DFT results

| Compound | System | Theory | Remark | Quadrupole coupling C_Q of ⁷¹Ga [MHz] |
|---|---|---|---|---|
| InGaZnO₄ with an amorphous structure | Ga atom (bonded to 4 O; 3.09 Å from the defect) at an O vacancy (charge +2; the missing O was bonded to 3 In and 1 Zn; nearest metals In at 2.2 Å, Zn at 2.3 Å, In at 2.4 Å, In at 2.6 Å and Ga at 3.1 Å) | HSE06 on r2SCAN geometries | such values missed their lab check; a learned potential made the glass | -19.5 |
| amorphous Ga2O3 | Ga atom (bonded to 4 O; 2.84 Å from the defect) at interstitial H (charge -1; as H on metal; nearest metals Ga at 1.6 Å, Ga at 2.1 Å, Ga at 2.8 Å, Ga at 2.8 Å and Ga at 3.5 Å) | LAK on r2SCAN geometries | such values missed their lab check; a learned potential made the glass; usually not the lowest form at this charge | 18.3 |